Simulation summary

1. α-quartz GeO2 (P3121), Hf on Ge's site next to Hf on Ge's site, charge +1, spin 1/2, about C1 symmetry, nucleus: Ge with 4 O at 1.72 to 1.75 Å, 3.68 Å from the atom with the most spin: HSE06 hybrid DFT (remark: a lower, rearranged state exists; the isotropic part lacks core polarization) isotropic ⁷³Ge hyperfine constant 2.28 MHz, ⁷³Ge anisotropic hf coupling A_aniso (A∥ = A_iso + 2A_aniso) -0.10 MHz
2. amorphous In-Ga-Zn-O (In:Ga:Zn = 3:1:2), In atom (neighbours O at 2.08, 2.13, 2.21, 2.30 and 2.30 Å; H at 2.09 Å; nearest metal Zn at 3.16 Å; 2.07 Å from the defect) at an O vacancy holding two H (charge 0; as two H on metals; the missing O was bonded to 4 In; nearest metals In at 2.1 Å, In at 2.2 Å, In at 2.5 Å, In at 2.5 Å and Ga at 3.6 Å): r2SCAN meta-GGA (remark: not checked against measurements; a learned potential made the glass; with the core hole its sign may differ) initial-state contribution to the In 1s binding energy shift from the average over In atoms in the defect-free film 0.60 eV, In 1s binding energy shift without final-state effects, relative to the same atom in the absence of the defect 0.50 eV
3. clean Au(111), ordered monolayer of the sulfonic acid C6H6O3S (R-SO3H → RSO3* + ½ H2, R = phenyl), coverage 3.43 molecules nm⁻², 1 per surface cell: optB88-vdW on rev-vdW-DF2 geometries (remark: not checked against measurements; without the herringbone reconstruction) reaction energy per molecule relative to the uncoated surface and gas-phase molecules (negative = favorable) -0.48 eV
4. splitting of adsorbed Al(acac)(CH3) into Al(acac)* and CH3* on the (111) surface of platinum, acac: acetylacetonate: optB88-vdW//rev-vdW-DF2 (remark: the same calculation in rev-vdW-DF2 missed its lab check) forward activation barrier from the adsorbed reactant 0.09 eV